Calculated properties

* amorphous Al2O3 film surface with an areal OH density of 7.2/nm², reaction O-H* + MoO2Br2 → O-MoO2Br* + HBr at a full inhibitor layer of acetylacetone (enol) (bound by Hacac + OH* → C5H7O2* + H2O; 3.6 per nm²), less one molecule per cell,, 1.11 nm² supercell: r2SCAN+rVV10 (remark: an unconfirmed saddle; one patch of a glass that a learned potential made; the slab has a lower form) Bader charge of the reacting O atom at the transition state -1.25 e, Bader charge of the reacting H atom at the transition state 0.55 e, Bader charge of the reacting Mo atom at the transition state 2.50 e, Bader charge of the reacting Br atom at the transition state -0.65 e
* amorphous SiO2 film surface with an areal OH density of 4.1/nm², reaction O-H* + Si(nPr)Cl3 → O-Si(nPr)Cl2* + HCl (Si(nPr)Cl3 = trichloro(propyl)silane), 1.45 nm² supercell: r2SCAN+rVV10 (remark: one patch of a glass that a learned potential made; the slab has a lower form) Bader charge of the reacting O atom at the transition state -1.51 e, Bader charge of the reacting H atom at the transition state 0.64 e, Bader charge of the reacting Si atom at the transition state 2.95 e, Bader charge of the reacting Cl atom at the transition state -0.76 e
* amorphous HfO2 film surface with an areal OH density of 6.7/nm², reaction O-[C4H12NSi]* + MoCl5 → O-MoCl4* + [C4H12NSi]Cl at a full inhibitor layer of bis(dimethylamino)dimethylsilane (bound by SiMe2(NMe2)2 + H* → SiC4H12N* + C2H7N; 1.7 per nm²), 1.19 nm² supercell: r2SCAN+rVV10 (remark: an unconfirmed saddle; one patch of a glass that a learned potential made; other bonds change too) Bader charge of the reacting O atom at the transition state -0.98 e, Bader charge of the reacting Si atom at the transition state 2.97 e, Bader charge of the reacting Mo atom at the transition state 2.21 e, Bader charge of the reacting Cl atom at the transition state -0.65 e